At the r²SCAN+rVV10 level, the reaction HfCp(NMe2)3 → C11H22HfN3* + H* (by C-H scission; HfCp(NMe2)3 = (cyclopentadienyl)tris(dimethylamido)hafnium) at a full inhibitor layer of methanethiol (bound by MeSH → CH3S* + ½ H2; 8.1 per nm²), less one molecule per cell, on bare W(110) (1.48 nm² cell) (remark: an unconfirmed saddle; the reference layer relaxed to a lower form) shows a d_TS(C–H), reacting atoms of 1.97 angstrom, a d_TS(H–W), reacting atoms of 1.87 angstrom and a d_TS(C–W), reacting atoms of 3.64 angstrom. According to r²SCAN+rVV10, the reaction RuCp2 → C10H9Ru* + H* (by C-H scission; RuCp2 = bis(cyclopentadienyl)ruthenium) at a full inhibitor layer of trimethoxy(propyl)silane (bound by Si(nPr)(OMe)3 → SiC6H15O3* + ½ H2; 1.9 per nm²) on clean (0001) surface of ruthenium (in-plane cell area 1.57 nm²) (remark: the inhibitors move aside, over an unknown barrier) has a d_TS(C–H), reacting atoms of 1.55 angstrom, a d_TS(H–Ru), reacting atoms of 1.64 angstrom and a d_TS(C–Ru), reacting atoms of 2.05 angstrom.